Calculations on Y,Ti-codoped polar orthorhombic (Pca2_1) Hf₀.₅Zr₀.₅O₂ with Y on 6.25% and Ti on 3.12% of the cation sites and compensating vacancies on 1.56% of the O sites (stress-free, one quasi-random Zr15Hf14Y2TiO63 cell, uniform polarization reversal with oxygen crossing the cation planes, through Pbcm) with GGA-PBEsol (remark: not checked against measurements) yield a ΔEsw (switching barrier) of 140.6 meV per formula unit, an end-point energy difference of the switching path (final minus initial) at fixed dopant arrangement of 6.5 meV per formula unit and a spontaneous polarisation along c, taken as half the switched charge of 67.3 μC/cm².